First-principles data

According to r²SCAN+rVV10, a single Cr adatom at an A step (with a square microfacet) of Al(111) (remark: this method missed its lab check on barriers) has a terrace migration energy for hopping, upper terrace of 0.015 eV, an energy barrier for hops parallel to the step, at its lower edge of 0.383 eV, an E<sub>a</sub> for step descent by hopping (initial state at the upper step edge) of 0.363 eV, a ΔE<sub>ES</sub> for the hopping mechanism, E<sub>TS</sub>(descent) − E<sub>TS</sub>(terrace) of 0.279 eV, a step-descent barrier by exchange, from the upper step edge of 0.085 eV and an additional step-edge barrier for exchange descent, taken as descent saddle energy minus terrace saddle energy of 0.001 eV.